Calculated properties

HSE06 gives Ag₂GaBSe₄ (space group I4̄, no. 82) a calculated min. direct gap of 1.94 eV, a ρ_calc of 5.76 g cm⁻³ and an E_hull (compound itself excluded from the hull) of 25 meV per atom.

HSE06 gives Na4Zn3S5 (space group C2) a calculated min. direct gap of 2.98 eV.